Compound, System, Theory, Remark, Result
gaseous CrO2, name: chromium dioxide, CCSD(T)//ωB97X-D3(BJ), a large triples correction, adiabatic ionization potential 9.38 eV
gaseous Ni(CO)3, name: tricarbonylnickel, CCSD(T)//ωB97X-D3(BJ), a large triples correction, adiabatic ionization potential 8.19 eV
gaseous CoOF2, name: difluorooxocobalt, B2GP-PLYP-D3(BJ)//ωB97X-D3(BJ), not checked against measurements; lacks the spin-orbit correction, adiabatic ionization potential 12.88 eV
gaseous Pd(O2CH), name: (formato)palladium, CCSD(T)//ωB97X-D3(BJ), not checked against measurements; spin-contaminated, adiabatic ionization potential 8.98 eV
gaseous GeCl4(py), name: tetrachloro(pyridine)germanium, PBE0-D3(BJ)//ωB97X-D3(BJ), not checked against measurements; DFT may falsely share the charge between the ion's pieces, adiabatic ionization energy (cation is a weakly bound complex of fragments) 8.69 eV
gaseous ReOCl2, name: dichlorooxorhenium, CCSD(T)//ωB97X-D3(BJ), not checked against measurements; a ground state's spin is unsure, adiabatic ionization potential 9.09 eV
gaseous SiCl(PH3), name: chloro(phosphine)silicon, ωB97M-V//ωB97X-D3(BJ), not checked against measurements, adiabatic ionization potential 6.46 eV
gaseous BCl2(NH2), name: aminodichloroborane, ωB97M-V//ωB97X-D3(BJ), not checked against measurements, adiabatic ionization potential 10.58 eV